Calculated properties

Rh(100) slab with an AlF adsorbate layer, slab area 1.16 × 10⁻¹⁴ cm² per cell / rev-vdW-DF2 / Φ(θ = 8.6 nm⁻²): 5.75 eV / Δq_Bader per adsorbate (mean, negative for electron gain) at 8.6 nm⁻²: 1.21 e / Φ(θ = 10.3 nm⁻²): 5.27 eV / Δq_Bader per adsorbate (mean, negative for electron gain) at 10.3 nm⁻²: 1.21 e / Φ(θ = 11.2 nm⁻²): 5.54 eV / Δq_Bader per adsorbate (mean, negative for electron gain) at 11.2 nm⁻²: 1.23 e
initially unpassivated silver (111) surface with hydrogen adsorbed to an areal density of 27.8 atoms/nm², periodic surface cell, 0.86 nm² in area / r2SCAN+rVV10 (remark: a rebuilt layer, which a real surface needn't reach; this method missed its lab check on level shifts) / surface work function: 5.03 eV / ΔΦ relative to the unmodified surface: 0.53 eV
atomic-Br-covered Al-terminated D023-ZrAl3(110) surface, slab area 1.47 × 10⁻¹⁴ cm² per cell / rev-vdW-DF2 / Φ(θ = 0.7 nm⁻²): 4.31 eV / Δq_Bader per adsorbate (mean, negative for electron gain) at 0.7 nm⁻²: -0.82 e / Φ(θ = 2.7 nm⁻²): 4.61 eV / Δq_Bader per adsorbate (mean, negative for electron gain) at 2.7 nm⁻²: -0.81 e / Φ(θ = 4.1 nm⁻²): 4.79 eV / Δq_Bader per adsorbate (mean, negative for electron gain) at 4.1 nm⁻²: -0.80 e
initially unpassivated ruthenium (10-10) surface with hydrogen adsorbed to an areal density of 6.5 atoms/nm², periodic surface cell, 0.92 nm² in area / RPBE//r2SCAN+rVV10 (remark: its electronic state is in doubt; r2SCAN+rVV10 missed its lab check on level shifts; r2SCAN+rVV10's magnetism here may be an artefact) / surface work function: 5.18 eV / ΔΦ relative to the unmodified surface: 0.62 eV
AlCu3 in Pmmn, free-standing (100) slab, 0.84 nm thick,, a shorter than b, 4 atomic layers / r²SCAN (remark: this method missed its lab check on elements' work functions) / Φ: 4.86 eV
Pd2Si in P-62m, free-standing 1.68 nm thick (10-10) film, 21 atomic layers, both faces Pd-terminated and cut 0.34 Å above the next Si layer / PBEsol on rescaled r2SCAN geometries (remark: this method missed its lab check on elements' work functions) / Φ: 4.76 eV
adlayer of atomic Al on Al/Cu-terminated η2-CuAl(001) (axes b < c < a), slab area 1.23 × 10⁻¹⁴ cm² per cell / rev-vdW-DF2 / Φ(θ = 0.8 nm⁻²): 4.27 eV / Δq_Bader per adsorbate (mean, negative for electron gain) at 0.8 nm⁻²: 0.25 e / Φ(θ = 2.4 nm⁻²): 4.23 eV / Δq_Bader per adsorbate (mean, negative for electron gain) at 2.4 nm⁻²: 0.18 e / Φ(θ = 4.1 nm⁻²): 4.25 eV / Δq_Bader per adsorbate (mean, negative for electron gain) at 4.1 nm⁻²: 0.19 e
Al3Pt2 in P-3m1, free-standing (0001) slab, 2.08 nm thick,, slab of 20 atomic layers cleaved to leave Al 0.97 Å above the underlying Pt plane on each face / PBEsol on rescaled r2SCAN geometries (remark: this method missed its lab check on elements' work functions) / Φ: 4.29 eV
initially unpassivated molybdenum (211) surface with bromine adsorbed to an areal density of 4.1 atoms/nm², periodic surface cell, 0.97 nm² in area / rev-vdW-DF2//r2SCAN+rVV10 (remark: r2SCAN+rVV10 missed its lab check on level shifts; r2SCAN+rVV10's magnetism here may be an artefact) / surface work function: 4.79 eV / ΔΦ relative to the unmodified surface: 0.44 eV
initially bare Ir(100), after adsorbing 20.4 O per nm², 1.18 nm² cell / RPBE//r2SCAN+rVV10 (remark: a rebuilt layer, which a real surface needn't reach; r2SCAN+rVV10 missed its lab check on level shifts; r2SCAN+rVV10's magnetism here may be an artefact; this coverage is unstable against its neighbours, or a lower structure was missed) / surface work function: 6.49 eV / ΔΦ relative to the unmodified surface: 1.09 eV
Pt in Fm-3m, free-standing (111) slab, 1.13 nm thick,, 5 atomic layers thick, top surface covered by an ordered chlorine overlayer at 7.5 atoms nm⁻² / RPBE on rescaled PBEsol geometries (remark: this method missed its lab check on elements' work functions) / WF (avg. of top and bottom faces): 5.72 eV
TaSi2 in P6222, free-standing 0.87 nm thick (0001) film, 4 atomic layers / RPBE on rescaled r2SCAN geometries (remark: this method missed its lab check on elements' work functions) / Φ: 4.08 eV
HfN in Fm-3m, free-standing wire, 0.62 nm across and running along [100],, wire stoichiometry Hf6N6, 12 atoms in the 1D unit cell / RPBE on rescaled r2SCAN geometries (remark: this method missed its lab check on elements' work functions) / Φ: 2.70 eV
initially unpassivated aluminum (100) surface with iodine adsorbed to an areal density of 9.4 atoms/nm², periodic surface cell, 1.27 nm² in area / RPBE//r2SCAN+rVV10 (remark: a rebuilt layer, which a real surface needn't reach; r2SCAN+rVV10 missed its lab check on level shifts) / surface work function: 4.91 eV / ΔΦ relative to the unmodified surface: 0.67 eV
Re in P6_3/mmc, free-standing wire, 0.74 nm across and running along [0001],, 13 atoms per unit cell / RPBE on rescaled r2SCAN geometries (remark: this method missed its lab check on elements' work functions) / Φ: 4.25 eV
NbP in I4_1md, free-standing (100) slab, 0.67 nm thick,, 4 atomic layers thick, top surface covered by an ordered chlorine overlayer at 2.6 atoms nm⁻² / RPBE on rescaled r2SCAN geometries (remark: this method missed its lab check on elements' work functions) / WF (avg. of top and bottom faces): 4.47 eV
IrAl3 in P6_3/mmc, free-standing wire, 0.63 nm across and running along [0001],, wire stoichiometry Al12Ir4, 16 atoms in the 1D unit cell / RPBE on rescaled r2SCAN geometries (remark: this method missed its lab check on elements' work functions; partly reconstructed from the ideal cut; counted from a Fermi level inside its gap) / Φ: 4.33 eV
Pt2Si in I4/mmm, free-standing wire, 0.8 nm across and running along [110],, wire stoichiometry Pt12Si6, 18 atoms in the 1D unit cell / RPBE on rescaled r2SCAN geometries (remark: this method missed its lab check on elements' work functions) / Φ: 4.84 eV
TiN(100) surface carrying 1.4 adsorbed sulfur atoms per nm², with no adsorbates beforehand, periodic surface cell, 0.71 nm² in area / r2SCAN+rVV10 (remark: a rebuilt layer, which a real surface needn't reach) / surface work function: 4.66 eV / ΔΦ relative to the unmodified surface: 1.86 eV
adlayer of tmeda on Al-terminated NiAl(100), 1.49 nm² cell, tmeda: tetramethylethylenediamine / rev-vdW-DF2 / Φ(θ = 0.7 nm⁻²): 2.94 eV / Δq_Bader per adsorbate (mean, negative for electron gain) at 0.7 nm⁻²: -0.36 e / Φ(θ = 1.3 nm⁻²): 2.12 eV / Δq_Bader per adsorbate (mean, negative for electron gain) at 1.3 nm⁻²: -0.44 e / Φ(θ = 2.7 nm⁻²): 1.88 eV / Δq_Bader per adsorbate (mean, negative for electron gain) at 2.7 nm⁻²: -0.24 e